Simulation summary

Ba3SSe3Sr3Te2 (space group Cm, #8) by AM05 (remark: doubtful: it includes the strain energy of another functional's geometry) → ΔE_mix vs. C2/m Ba6SSe3Te2 and C2/m Sr6SSe3Te2 4.028 meV/atom